formula; symmetry; system; method; depth of Ce³⁺'s 5d level below the conduction band [eV]
Gd3O(CO3)3(OH); C2, #5; site: Gd6; PBEsol, at the excited state's structure; 1.26